crystal & symmetry & functional & remark & formation energy [eV/atom] \\
\hline
Au$_{4}$In & I4/m & TM & doubtful: it includes the strain energy of another functional's geometry & -0.12 \\
Ta$_{2}$RuN$_{3}$ & P$\bar{6}$2m & r²SCAN+SOC & - & -0.85 \\
La4Al3InO4 & I4mm & DFT-r2SCAN & - & -2.14 \\
Pt$_{2}$ZnGe$_{2}$ & P$\bar{3}$m1 & DFT-r2SCAN & - & -0.33 \\
In2PbF4 & I4/mmm & DFT (LDA) & - & -2.06 \\
CeNiAlSi$_{3}$ & Cmcm & DFT-PBEsol & - & -0.55 \\
Ag$_{3}$Hg$_{2}$In$_{3}$Te$_{4}$Se$_{4}$ & P2 & r²SCAN+D4 & - & -0.36 \\
In3BAs2Sb2 & Cm & r²SCAN+D4 & doubtful: it includes the strain energy of another functional's geometry & -0.07 \\
Fe$_{4}$Pt$_{3}$Cu$_{2}$ & C2/m & BEEF-vdW & doubtful: it includes the strain energy of another functional's geometry & -0.07 \\
ordered CdSe$_{0.2}$Te$_{0.8}$ & I$\bar{4}$m2 & DFT-PBEsol & - & -0.40 \\
SbAlTe$_{3}$ & P2$_{1}$/m & DFT-HSE06 & doubtful: it includes the strain energy of another functional's geometry & -0.25 \\
ordered Sr$_{2}$CaSn$_{0.5}$Ge$_{0.5}$Te$_{4}$ & C2/m & DFT-HSE06 & - & -1.43 \\